Compound; Symmetry; Method; Lowest optical phonon at the zone centre (negative if imaginary) [cm⁻¹]
FeAl₅; P6̄2m, #189; SevenNet-0 (machine-learned potential); 143.8
La₂Ni₄P₃; I4̄m2, #119; DFT-HSE06; 82.50
CdSc₄Ir₂; R3̄m, #166; MACE-MPA-0 (machine-learned potential); 71.27
Ba₅AuZn₄; P4/mmm, #123; DFT-HSE06; 26.04
ScSb₅Te₉; P3m1, #156; rVV10; 15.61
CaGeBr₆; Fm3̄m, #225; PET-MAD-S 1.6 (machine-learned potential); -49.90
GdLa₂O₄Cl; P4/mmm, #123; SevenNet-l3i5 (machine-learned potential); -47.55
HgIrF₆; R3̄, #148; SevenNet-0 (machine-learned potential); 72.81